crystal; symmetry; functional; remark; excess of the least direct gap over the band gap in PBE-1/2 [eV]
DyLuS₃; R3, rhombohedral; PBE-1/2; 4f levels left out; 0.31